DFT results

Formula, Space group, Functional, Result
CdTl₂LiBr₅, Cmc2₁, r2SCAN+rVV10, principal EFG component Vzz at the Li site 0.091 ×10²¹ V/m²; ηQ(Li) 0.40; absolute value of the nuclear quadrupole coupling constant of lithium 0.088 MHz; highest zero-field quadrupole resonance frequency of the Li nuclei 0.045 MHz; principal EFG component Vzz at the Cd site -3.46 ×10²¹ V/m²; ηQ(Cd) 0.92
PdFeHf₂, P4/mmm, r2SCAN meta-GGA, principal EFG component Vzz at the Pd site -6.23 ×10²¹ V/m²; ηQ(Pd) 0.00; absolute value of the nuclear quadrupole coupling constant of palladium 99.4 MHz; highest zero-field quadrupole resonance frequency of the Pd nuclei 29.8 MHz
BiSbSe₃, Pnma, r2SCAN+rVV10, principal EFG component Vzz at the Bi site 5.43 ×10²¹ V/m²; ηQ(Bi) 0.50; absolute value of the nuclear quadrupole coupling constant of bismuth 55.4 MHz; highest zero-field quadrupole resonance frequency of the Bi nuclei 9.05 MHz; principal EFG component Vzz at the Sb site -14.6 ×10²¹ V/m²; ηQ(Sb) 0.13
Cs2RbKV2O7, C2/m, r2SCAN meta-GGA, principal EFG component Vzz at the Cs site -4.76 ×10²¹ V/m²; ηQ(Cs) 0.57; absolute value of the nuclear quadrupole coupling constant of cesium 0.394 MHz; highest zero-field quadrupole resonance frequency of the Cs nuclei 0.082 MHz; principal EFG component Vzz at the Rb site 2.19 ×10²¹ V/m²; ηQ(Rb) 0.69